DFT results

| Compound | Space group | Theory | Remark | Highest optical phonon frequency at Γ [cm-1] |
|---|---|---|---|---|
| tetragonal YGeS | P4/nmm | r²SCAN | without LO-TO splitting | 285 |
| tetragonal Zr2PtH2 | I4/mmm | r²SCAN | without LO-TO splitting | 1163 |